First-principles data

Within DFT (PBEsol), Ag$_6$BiSb (space group Pmm2, orthorhombic) is found to have a K$_0$ of 92 GPa.
Within PET-OMat-S (machine-learned potential), CoCu$_3$ (space group R$\bar{3}$m, rhombohedral) is found to have a K$_0$ of 153 GPa.
Al$_3$As$_3$Si$_3$SeS$_2$ (space group P31m, trigonal) was studied in PET-OMat-S+D3(BJ) (machine-learned potential), where its K$_0$ equals 37 GPa.
Na2La2Se3S (space group Cm) was studied in DFT (PBEsol), where its K$_0$ equals 37 GPa.
Sr$_3$Co$_2$O$_6$ (space group I4/mmm, tetragonal) was studied in DFT (PBEsol), where its K$_0$ equals 125 GPa.
AgCu2Bi (space group Pmmn) was studied in PET-OMat-S (machine-learned potential), where its K$_0$ equals 75 GPa.
TaPd$_6$Sn (space group P4/mmm, tetragonal) was studied in DFT (PBEsol), where its K$_0$ equals 200 GPa.
Within DFT (PBEsol), Zn$_2$Sc$_2$Zr (space group I4/mmm, tetragonal) is found to have a K$_0$ of 78 GPa.
LaYNb4Ru6 (space group I4/mmm) was studied in HSE06 hybrid DFT, where its K$_0$ equals 176 GPa.
ordered Nb$_2$In$_{0.5}$Ga$_{0.5}$ (space group C2/m, monoclinic) was studied in r2SCAN meta-GGA, where its K$_0$ equals 156 GPa.
TaNiCo (space group P6$_3$/mmc, hexagonal) was studied in HSE06 hybrid DFT, where its K$_0$ equals 248 GPa.
Zn4Al3GaP4O4 (space group P1) was studied in MACE-MPA-0 (machine-learned potential), where its K$_0$ equals 100 GPa.
Within DFT (PBEsol), CaPbSeO$_6$ (space group P312, trigonal) is found to have a K$_0$ of 97 GPa.
TiW$_2$Co (space group Imm2, orthorhombic) was studied in EAM (force field), where its K$_0$ equals 214 GPa.
Within HSE12s, GaIn3N3As (space group P3m1) is found to have a K$_0$ of 116 GPa.
Y2RuNi (space group P4/mmm) was studied in DFT (PBEsol), where its K$_0$ equals 108 GPa.
Within DFT (PBEsol), A15 Ta$_3$Au is found to have a K$_0$ of 221 GPa.
Au$_7$Pt (space group Fm$\bar{3}$m, cubic) was studied in DFT (PBEsol), where its K$_0$ equals 189 GPa.
BaMgAg (space group I4/mmm, tetragonal) was studied in DFT (PBEsol), where its K$_0$ equals 25 GPa.
Within r2SCAN meta-GGA, MoRh (space group P4/mmm, tetragonal) is found to have a K$_0$ of 290 GPa.
Within HSE06 hybrid DFT, NbCu (space group P6$_3$/mmc, hexagonal) is found to have a K$_0$ of 160 GPa.
Within DFT (PBEsol), BaInSnH (space group P3m1, trigonal) is found to have a K$_0$ of 39 GPa.
Within MACE-MPA-0 (machine-learned potential), Ag$_2$SiS$_3$ (space group Cmc2$_1$, orthorhombic) is found to have a K$_0$ of 50 GPa.
Within PET-OMat-S (machine-learned potential), Zr$_4$Sc$_2$C$_3$ (space group C2/m, monoclinic) is found to have a K$_0$ of 103 GPa.